Benchmark for epsilon-Co (P4132)

Lattice constant a. Calculations give 5.956 Å with PBEsol. Measurements give 6.097 Å (ε (β-Mn type)).